Simulation summary

optB88-vdW gives Cd1 Rb1 Sb1 in P4/nmm, No. 129 (+2.4% biaxial strain in the (001) plane) (remark: doubtful) an E(ε) − E(0) of 4.764 meV per atom. PET-OMat-S (machine-learned potential) gives an atomically thin sheet of Br1 Ge2 P1 (-2.4% uniaxial strain along a shortest lattice vector) an E(ε) − E(0) of 3.076 meV per atom and a uniaxial stress as force per unit width (positive for tension) of -1.926 N/m.